Calculated properties

| Compound | System | Functional | Remark | Result |
|---|---|---|---|---|
| Ru–In pair (neutral atoms, isolated) | lowest electronic state found, relative to the separate atoms | scalar-relativistic PBE0 | not checked against measurements | interaction energy ΔE_int at 0.35 Å 8457.7 eV; interaction energy ΔE_int at 0.4 Å 5803.1 eV; interaction energy ΔE_int at 0.45 Å 4160.8 eV; interaction energy ΔE_int at 0.5 Å 3084.9 eV; interaction energy ΔE_int at 0.6 Å 1764.1 eV; interaction energy ΔE_int at 0.7 Å 1012.6 eV |
| electron-induced dipolar dissociation of gaseous CFBrI into Br⁻ and CFI⁺ | - | CCSD(T)//ωB97X-D3(BJ) | not checked against measurements | 0 K thermochemical threshold energy 8.02 eV |
| CH4/β-Si3N4(0001) with 6.0 OH and 6.0 NH per nm² | coverage 0.67 per nm², intact | rev-vdW-DF2//r2SCAN+rVV10 | not checked against measurements; the surface is metastable, as it has a lower form | E_ads (negative for stable adsorption) -0.12 eV |
| gaseous Mo(CO)2(N2)⁻ | doublet, anion of: dicarbonyl(dinitrogen)molybdenum | PBE0-D3(BJ)//ωB97X-D3(BJ) | - | electronic spin-state splitting E_quartet − E_doublet 0.40 eV |
| SiF4 adsorbed at the fluorinated (10-10) face of wurtzite ZnO, 11.9 F per square nanometre | coverage 0.75 per nm², intact | rev-vdW-DF2//r2SCAN+rVV10 | not checked against measurements; distant slab atoms move, so it may depend on the cell's size; the surface is metastable, as it has a lower form; a bond of the surface opens | E_ads (negative for stable adsorption) -0.02 eV |
| the gas-phase reaction ZnI2 + H2O → ZnI(OH) + HI | - | transition-state theory on CCSD(T)//ωB97M-V | not checked against measurements; the saddle lies below the separated products; the barrier from the reactants' complex may be much higher | log10(k′/s⁻¹), with k′ the pseudo-first-order rate constant at 100 Pa co-reactant and 200 °C -5.4; log10(k′/s⁻¹), with k′ the pseudo-first-order rate constant at 100 Pa co-reactant and 300 °C -3.7; log10(k′/s⁻¹), with k′ the pseudo-first-order rate constant at 100 Pa co-reactant and 400 °C -2.5 |
| SiHBr3 adsorbed on the Si-terminated (10-11) surface of hexagonal MoSi2 | - | rev-vdW-DF2 | this method missed its lab check on binding energies | Gibbs adsorption energy within the harmonic approximation at 200 °C and 10 Pa 0.78 eV; Gibbs adsorption energy within the harmonic approximation at 300 °C and 10 Pa 1.03 eV; Gibbs adsorption energy within the harmonic approximation at 400 °C and 10 Pa 1.28 eV |
| 1 ML pseudomorphic Cu/W(110) | - | r2SCAN+rVV10 | the added element's arrangement is assumed | vacuum work function 4.49 eV |
| Ag substituting for Sc at the Σ5 (210)[001] symmetric tilt grain boundary in L12 Al3Sc | 0.89 solute atoms per nm² | GGA-PBEsol | not checked against measurements | ΔE_seg, most stable site, referenced to the like site in bulk Al3Sc (negative for binding) -0.97 eV |
| Y-doped 180° (110) domain wall (Y on the Hf site) in the polar orthorhombic Pca2_1 phase of Hf0.5Zr0.5O2 | with the tetragonal pattern reversed and the polar layers in register, cations ordered in planes that alternate along c, charge -1, defect at (0, 0, 0) of the non-polar parent's cell, one defect per 74 Å² of wall, wall moving with oxygen crossing the cation plane | r2SCAN on r2SCAN+rVV10 geometries | not checked against measurements; depends on the cell's width | domain-wall motion barrier without the defect, for the same wall area 0.262 eV |
| fluorinated m-HfO2(-111) slab with 18.3 F atoms per nm² of surface | surface Hf atom (bonded to 4 O and 4 F; 2.4 Å below the adsorbate-free surface's top heavy atom) beside reacted AlMe3 (split into CH3Al (on F) and C2H6 (with no bond to the surface)), coverage 0.76 per nm² | r2SCAN ΔSCF on r2SCAN+rVV10 geometries | its lab check passed, but had no case like this; the surface is metastable, as it has a lower form; its calibration, in a metal, may not carry over; other products may be lower; less sure, as electrons probably drifted into a level that the hole pulls down; less sure for a transition metal in a compound | binding energy Eb of the hafnium 4f7/2 level with respect to the vacuum level of the surface without adsorbates (calibrated to one measured line) 22.93 eV |
| polar orthorhombic (Pca21) Hf0.5Zr0.5O2 with Ca on 6.25% of the cation sites and Nb on 12.5% of the cation sites | stress-free, one quasi-random Hf13Zr13Nb4Ca2O64 cell | r²SCAN | not checked against measurements | Hill average of the bulk modulus, KH 191 GPa; Hill shear modulus, GH 101 GPa |
| wurtzite ZnO with Mg on 25% of the cation sites, with the dopants confined to every second basal plane | stress-free, Zn36Mg12O48 cell, single domain | DFT-LDA | the same calculation in r2SCAN+rVV10 missed its lab check | piezoelectric strain coefficient d33 13.6 pm/V; piezoelectric strain coefficient d31 -6.4 pm/V; piezoelectric strain coefficient d15 -12.6 pm/V; substrate-clamped piezoelectric response d33,f along c 6.60 pm/V |
| the gas-phase reaction [In(OMe)3]2 → 2 In(OMe)3 | - | a collision-limit estimate on PBE0-D3(BJ) | not checked against measurements | upper bound on log10(k∞/s⁻¹) at 200 °C -4.5; upper bound on log10(k∞/s⁻¹) at 300 °C -0.4; upper bound on log10(k∞/s⁻¹) at 400 °C 2.4 |
| hexagonal gallium nitride | W interstitial, net spin 2 μB at charge +2 and 1 μB at charge +1, in a metastable form at charge +1 | HSE | such values missed their lab check | emission linewidth at 0 K for hole capture by the +1 charge state 0.37 eV |
| Co(CO)3(NO) adsorbed on Ir(111), with a quarter layer of O in fcc hollows (2×2) | coverage 0.98 per nm², intact | r2SCAN+rVV10 | not checked against measurements; partly dissociated, with a bond stretched by over 18%; at best metastable, as a reacted form is lower in r2SCAN+rVV10 | E_ads (negative for stable adsorption) -2.21 eV |